Simulation summary

NbW2Ir3 [P4/mmm, No. 123] by r2SCAN+SOC => volume per atom 15 A^3/atom
Ti4Cr4C3N [I4mm, No. 107] by MACE-MPA-0 (machine-learned potential) => volume per atom 11 A^3/atom
4H-silicon carbide, -2.4% (0001) biaxial strain by PBEsol => total energy per atom referenced to zero strain 23.90 meV/atom, mean in-plane stress σ∥ (positive = tensile) -15.85 GPa
TiCu7 [Fm-3m, No. 225], at the lattice parameters of TiIr7 by PBEsol (remark: doubtful) => max. atomic spin moment ms 0.563 μ_B
Na2MnSnCl6 [R3] by r2SCAN => hole conductivity effective mass (directional harmonic mean) 0.876 m₀, max. atomic spin moment ms 4.555 μ_B
SrMgAgSn2 [I-4m2, No. 119], +1.5% uniaxial strain parallel to [001] by PBEsol => average DOS within approximately ±0.2 eV of the Fermi level 0.224 states/eV per atom, total energy per atom referenced to zero strain 1.371 meV/atom, longitudinal stress in uniaxial tension (+) or compression (−) 1.124 GPa
ZrAg3 [P63/mmc] by PBEsol => min. optical phonon freq. at Γ (imag. as negative) 32.50 1/cm
Sr2CaPt3Si6 [C2/m, No. 12] by AM05 (remark: doubtful: it includes the strain energy of another functional's geometry) => formation energy per atom -0.8 eV per atom